Simulation summary

CaLaAuSn in F-43m, no. 216, antimony-on-tin substitution (SbSn), sublattice concentration 1/8 / DFT (r2SCAN) / lattice parameter a 7.633 Å / average distance from the dopant site to its 8 nearest neighbors 3.299 Å / change in average atomic volume -0.153 %